Q: What does SevenNet-l3i5 (machine-learned potential) give for CdAu2Ga (space group P63/mmc, no. 194)?
A: The elastic constant C44 is 10.73 GPa, the Poisson's ratio (Hill average) is 0.438, the longitudinal speed of sound in a polycrystal is 2.884 km/s, the transverse speed of sound in a polycrystal is 0.956 km/s and the elastic Debye temperature is 120.0 K.